Computed values

CHCCHC adsorbed on the Ir (211) facet was studied in RPBE//rev-vdW-DF2 (remark: the same calculation in rev-vdW-DF2 missed its lab check), where its formation energy relative to CH4(g) and H2(g) equals 5.44 eV.
MoI adsorbed on Mo(110) already carrying 14.3 Si adatoms per square nanometre (1.12 nm² cell) was studied in RPBE//rev-vdW-DF2 (remark: the same calculation in rev-vdW-DF2 missed its lab check on clean surfaces; the surface itself rearranges; an adsorbed state may be short-lived), where its formation energy (reference species: Mo(s), HI(g), H2(g)) equals -1.06 eV and its ΔΔE_ads vs. clean surface (positive = weaker binding) equals -0.09 eV.
adsorbed OSiO on Si-terminated tetragonal MoSi2(112) was studied in RPBE//rev-vdW-DF2 (remark: the same calculation in rev-vdW-DF2 missed its lab check; the surface itself rearranges), where its formation energy E_f with respect to gaseous H2O, SiH4 and H2 equals -1.88 eV.
interstitial H atom in the vicinity of the a-HfO2/a-In2O3 interface (0.9 Å into the amorphous HfO2 from interface 2, bonded to 1 O at charge +1, bonded to 2 In at charge -1, Fermi level at the VBM of amorphous In2O3, against H2 molecules) was studied in HSE06 hybrid DFT (remark: one site in one model; not checked against measurements), where its E^f (q = -1) equals 4.27 eV.
H interstitial in 1:2:1 (In:Ga:Zn) amorphous In-Ga-Zn oxide (mean over sites, Fermi level at the conduction band minimum, against ½H2) was studied in HSE06 hybrid DFT (remark: a learned potential made the glass; not checked against measurements; some of its traps are shallow in r2SCAN, and may ionise in a larger cell), where its defect formation energy E^f[X^q] for q = -1 equals 0.52 eV.
SiClCH3 adsorbed on the W (110) facet was studied in rev-vdW-DF2 (remark: this method missed its lab check; some starts fell apart, so it may be short-lived), where its formation energy (gas-phase reference states: CH4, SiH4, HCl, H2) equals -1.91 eV.
Ru(CH3C(CH)C(CH2)CH3)(CO)3 on Ru(0001) was studied in r2SCAN+rVV10//rev-vdW-DF2 (remark: the same calculation in rev-vdW-DF2 missed its lab check), where its formation energy relative to Ru(s), CH4(g), H2O(g) and H2(g) equals 8.58 eV.
Within HSE06 hybrid DFT, Cl interstitial in 3:1:1 (In:Ga:Zn) amorphous In-Ga-Zn oxide (mean over sites, Fermi level at the conduction band minimum, against ½Cl2) (remark: a learned potential made the glass; not checked against measurements) is found to have a defect formation energy E^f[X^q] for q = -1 of -0.44 eV.
substitutional N at the O site in low-density amorphous InGaZnO4 (ρ = 4.75 g/cm³) (at an O site originally bonded to Ga at 1.84 Å, Ga at 2.02 Å, In at 2.25 Å, Zn at 2.35 Å, Fermi level at the conduction band minimum, against ½N2 and ½O2) was studied in r2SCAN meta-GGA (remark: a learned potential made the glass; not checked against measurements, and a related check on crystals missed; a single hole may be bound too weakly; one site in one model), where its defect formation energy E^f[X^q] for q = 0 equals 4.65 eV.
NH2NH adsorbed on Rh(111) was studied in RPBE//rev-vdW-DF2 (remark: the same calculation in rev-vdW-DF2 missed its lab check), where its formation energy relative to NH3(g) and H2(g) equals 1.50 eV.
fluorine interstitial defect in a-In-Zn-O, In/Zn = 2/1 (at a site where it rests at charge -1 as a fluoride ion, with F bonded to In at 2.17 Å, In at 2.24 Å, Fermi level at the conduction band minimum, against ½F2) was studied in r2SCAN meta-GGA (remark: a learned potential made the glass; not checked against measurements; one site in one model), where its defect formation energy E^f[X^q] for q = -1 equals -2.40 eV.
Within HSE06 (relaxed in HSE06), one added water molecule (whole or as two hydroxyls) in amorphous In-Ga oxide (In:Ga = 1:1) (at a site beside a void where it rests at charge 0 as two hydroxyls, with O bonded to In at 2.12 Å, In at 2.17 Å, and O bonded to Ga at 1.99 Å, Ga at 2.09 Å, In at 2.27 Å, Fermi level at the conduction band minimum, against water vapour) (remark: a learned potential made the glass; not checked against measurements, and a related check on crystals missed; without dispersion; one site in one model; includes a lasting rearrangement of the glass) is found to have a defect formation energy E^f[X^q] for q = 0 of -0.52 eV.